DFT results

polar orthorhombic hafnium oxide (space group #29), Sr-on-Hf substitution neighboring an Y-on-Hf substitution (SrHf–YHf), charge 0, spin 1/2, about C1 symmetry, nucleus: Sr with 8 O at 2.33 to 2.86 Å, part of the defect, 2.47 Å from the atom with the most spin
functional: HSE
remark: a lower, rearranged state exists; the electron may be partly the host's own; the isotropic part lacks core polarization
principal HFCC A(⁸⁷Sr), smallest in magnitude: -0.43 MHz
⁸⁷Sr hyperfine principal value A2 (ordered by magnitude): 1.40 MHz
⁸⁷Sr principal hyperfine coupling constant of largest magnitude: 1.44 MHz